Calculated properties

interstitial B at the Σ5 (310)[001] symmetric tilt grain boundary in bcc Mo, one B atom per 0.31 nm² of boundary, pulled along its normal at 0 K with the lateral lattice held, 52-site bicrystal 5.2 Å across at its narrowest with boundaries 13 Å apart by r2SCAN meta-GGA (remark: not checked against measurements; too small to tell from the scatter between runs) -> theoretical tensile strength change compared with the solute-free boundary 1.6 %
interstitial B at the Σ3 (111)[1-10] symmetric tilt grain boundary in bcc W, one B atom per 0.17 nm² of boundary, pulled along its normal at 0 K with the lateral lattice held, 30-site bicrystal 4.5 Å across at its narrowest with boundaries 14 Å apart by RPBE (remark: not checked against measurements; too small to tell from the scatter between runs) -> theoretical tensile strength change compared with the solute-free boundary -1.6 %